{"compound": "GeO₈SiZn₄", "space_group": "I4̄", "method": "PBEsol", "ΔEf [eV per atom]": -1.9}